Computed values

| Formula | System | Functional | Remark | Largest void radius at 15% strain (measured to the nearest nucleus) [angstrom] | Largest lateral relative displacement of neighbouring atom pairs at 15% strain [angstrom] |
|---|---|---|---|---|---|
| interstitial H at the Σ5 (210)[001] symmetric tilt grain boundary in fcc Cu | one H atom per 0.14 nm² of boundary, pulled along its normal at 0 K with the lateral lattice held, 30-site bicrystal 3.6 Å across at its narrowest with boundaries 12 Å apart, strain counted from the clean bicrystal's length | r2SCAN | not fully relaxed | 2.4 | 1.6 |